DFT results

Formula; Case; Functional; Remark; Result
dissociation of CH2CH* into C2H2* and H* on N-terminated ε-TaN(10-11); -; harmonic transition-state theory on RPBE//rev-vdW-DF2; the barrier may be too low, as DFT didn't follow the whole path; "log10 of the forward rate constant in s⁻¹ (200 °C) 10.6; log10 of the forward rate constant in s⁻¹ (300 °C) 11.1; log10 of the forward rate constant in s⁻¹ (400 °C) 11.5; log10 of the backward rate constant in s⁻¹ (300 °C, per site at unit coverages) 2.4"
splitting of surface-bound Mo(NH)Br into surface-bound MoNBr and one hydrogen adatom on the (001) face of beta-Mo2N terminated by molybdenum and nitrogen; -; harmonic transition-state theory on RPBE//rev-vdW-DF2; -; "log10 of the forward rate constant in s⁻¹ (200 °C) 3.4; log10 of the forward rate constant in s⁻¹ (300 °C) 5.0; log10 of the forward rate constant in s⁻¹ (400 °C) 6.2; log10 of the backward rate constant in s⁻¹ (300 °C, per site at unit coverages) 3.8"
the reaction CHCHCCH* → CHCCHC* + H* on Ru(10-11); -; harmonic transition-state theory on RPBE//rev-vdW-DF2; -; "log10 of the forward rate constant in s⁻¹ (200 °C) 8.7; log10 of the forward rate constant in s⁻¹ (300 °C) 9.5; log10 of the forward rate constant in s⁻¹ (400 °C) 10.0; log10 of the backward rate constant in s⁻¹ (300 °C, per site at unit coverages) 5.8"
Cl loss from SiCl2CH3* to give SiClCH3* and Cl* on Si-terminated C49-TiSi2(021) (a axis shortest, b axis longest); -; harmonic transition-state theory on rev-vdW-DF2; "this method missed its lab check on barriers; the saddle is mainly another motion than the bond's breaking"; "log10 of the forward rate constant in s⁻¹ (200 °C) 7.1; log10 of the forward rate constant in s⁻¹ (300 °C) 8.0; log10 of the forward rate constant in s⁻¹ (400 °C) 8.6; log10 of the backward rate constant in s⁻¹ (300 °C, per site at unit coverages) 3.7"
surface reaction MoO2F2* + Zn* ⟶ MoO2F* + ZnF* on the Mo(110) slab; -; harmonic transition-state theory on RPBE//rev-vdW-DF2; "the saddle is only one stage's, and another may be higher; a lower path, on which other bonds change too, may exist; the barrier may be too low, as DFT didn't follow the whole path; DFT didn't follow the whole path"; "log10 of the forward rate constant in s⁻¹ (200 °C, per site at unit coverages) 6.9; log10 of the forward rate constant in s⁻¹ (300 °C, per site at unit coverages) 8.1; log10 of the forward rate constant in s⁻¹ (400 °C, per site at unit coverages) 9.0; log10 of the backward rate constant in s⁻¹ (300 °C, per site at unit coverages) 7.9"
elementary step Al(C2H5)F2* → Al(C2H5)F* + F* at the Al/Co-terminated (110) surface of CoAl; -; harmonic transition-state theory on RPBE//rev-vdW-DF2; -; "log10 of the forward rate constant in s⁻¹ (200 °C) 6.3; log10 of the forward rate constant in s⁻¹ (300 °C) 7.5; log10 of the forward rate constant in s⁻¹ (400 °C) 8.3; log10 of the backward rate constant in s⁻¹ (300 °C, per site at unit coverages) 11.9; log10 of the reaction probability per collision from the gas (300 °C) -2.9"
surface reaction Ir(CH2CHCH2)(CO)3* + H* ⟶ Ir(CO)3* + CH3CHCH2* on the Ir(111) slab; -; harmonic transition-state theory on RPBE//rev-vdW-DF2; "a bond is so stretched that an adsorbate may be little more than its pieces; a ligand is bound by another atom than usual; the saddle is only one stage's, and another may be higher; a lower path, on which other bonds change too, may exist; the barrier may be far too high, as the path may not begin at the reactant's lowest pose; DFT didn't follow the whole path"; "log10 of the forward rate constant in s⁻¹ (200 °C, per site at unit coverages) -2.9; log10 of the forward rate constant in s⁻¹ (300 °C, per site at unit coverages) 0.3; log10 of the forward rate constant in s⁻¹ (400 °C, per site at unit coverages) 2.5"
reaction SiC* → C* + Si* on Si-terminated tetragonal MoSi2(112); -; harmonic transition-state theory on rev-vdW-DF2; "this method missed its lab check on barriers; the surface itself rearranges"; "log10 of the forward rate constant in s⁻¹ (200 °C) 1.2; log10 of the forward rate constant in s⁻¹ (300 °C) 3.3; log10 of the forward rate constant in s⁻¹ (400 °C) 4.7; log10 of the backward rate constant in s⁻¹ (300 °C, per site at unit coverages) 9.7"
reaction Cu(acac)2* → Cu(acac)* + acac* on Al-terminated θ-CuAl2(001) precovered with 1.6 acac per nm²; 1.83 nm² cell, acac: acetylacetonate; harmonic transition-state theory on r2SCAN+rVV10//rev-vdW-DF2; "the same calculation in rev-vdW-DF2 missed its lab check on clean surfaces' barriers; the surface itself rearranges; the layer rearranges into a higher form than its reference, and a lower one may exist; it may split as it lands; the barrier may be far too high, as the path may not begin at the reactant's lowest pose; the saddle has no imaginary mode on a rigid slab; may be too fast, as any rise to the separated fragments isn't counted"; "log10 of the forward rate constant in s⁻¹ (200 °C) 5.8; log10 of the forward rate constant in s⁻¹ (300 °C) 6.9; log10 of the forward rate constant in s⁻¹ (400 °C) 7.7"
decomposition of adsorbed Ti(C6H6)(NH2) to adsorbed Ti(NH2) and adsorbed C6H6 on N/Ti-terminated TiN(100); -; harmonic transition-state theory on rev-vdW-DF2; this method missed its lab check on barriers; "log10 of the forward rate constant in s⁻¹ (200 °C) -5.8; log10 of the forward rate constant in s⁻¹ (300 °C) -2.3; log10 of the forward rate constant in s⁻¹ (400 °C) 0.1; log10 of the backward rate constant in s⁻¹ (300 °C, per site at unit coverages) 11.7"
elementary step ScHBr2* → ScBr2* + H* at the Al/Sc-terminated (111) surface of Al3Sc; -; harmonic transition-state theory on r2SCAN+rVV10//rev-vdW-DF2; the same calculation in rev-vdW-DF2 missed its lab check on barriers; "log10 of the forward rate constant in s⁻¹ (200 °C) 11.1; log10 of the forward rate constant in s⁻¹ (300 °C) 11.5; log10 of the forward rate constant in s⁻¹ (400 °C) 11.8; log10 of the backward rate constant in s⁻¹ (300 °C, per site at unit coverages) 10.4"
the reaction SiH3SiH2* → SiH3* + SiH2* on Si-terminated ZrSi2(021) (axes c < a < b); -; harmonic transition-state theory on RPBE//rev-vdW-DF2; -; "log10 of the forward rate constant in s⁻¹ (200 °C) 7.6; log10 of the forward rate constant in s⁻¹ (300 °C) 8.5; log10 of the forward rate constant in s⁻¹ (400 °C) 9.2; log10 of the backward rate constant in s⁻¹ (300 °C, per site at unit coverages) 2.6"
the reaction CH3CHO* → CH3CO* + H* on Si-terminated CoSi2(111); -; harmonic transition-state theory on optB88-vdW//rev-vdW-DF2; the same calculation in rev-vdW-DF2 missed its lab check on barriers; "log10 of the forward rate constant in s⁻¹ (200 °C) 6.2; log10 of the forward rate constant in s⁻¹ (300 °C) 7.4; log10 of the forward rate constant in s⁻¹ (400 °C) 8.3; log10 of the backward rate constant in s⁻¹ (300 °C, per site at unit coverages) 5.2; log10 of the reaction probability per collision from the gas (300 °C) -1.8"
cyclo[CCH(O)CHCHCH]_ad → CCHCHCHCHO_ad on the (211) surface of Rh; -; harmonic transition-state theory on RPBE//rev-vdW-DF2; -; "log10 of the forward rate constant in s⁻¹ (200 °C) 7.6; log10 of the forward rate constant in s⁻¹ (300 °C) 8.7; log10 of the forward rate constant in s⁻¹ (400 °C) 9.5; log10 of the backward rate constant in s⁻¹ (300 °C) -1.9"
CH3CHCHC* → CH2CHCHC* + H* on the Al-terminated RuAl(100) surface; -; harmonic transition-state theory on r2SCAN+rVV10//rev-vdW-DF2; "the same calculation in rev-vdW-DF2 missed its lab check on barriers; the barrier may be too low, as DFT didn't follow the whole path"; "log10 of the forward rate constant in s⁻¹ (200 °C) -0.7; log10 of the forward rate constant in s⁻¹ (300 °C) 1.6; log10 of the forward rate constant in s⁻¹ (400 °C) 3.3; log10 of the backward rate constant in s⁻¹ (300 °C, per site at unit coverages) 6.1"
surface reaction CH3C(CH3)N* + O* ⟶ CH3C(CH2)N* + OH* on the Co(0001) slab; -; harmonic transition-state theory on r2SCAN+rVV10//rev-vdW-DF2; the same calculation in rev-vdW-DF2 missed its lab check on barriers; "log10 of the forward rate constant in s⁻¹ (200 °C, per site at unit coverages) 4.2; log10 of the forward rate constant in s⁻¹ (300 °C, per site at unit coverages) 5.7; log10 of the forward rate constant in s⁻¹ (400 °C, per site at unit coverages) 6.7; log10 of the backward rate constant in s⁻¹ (300 °C, per site at unit coverages) 4.8"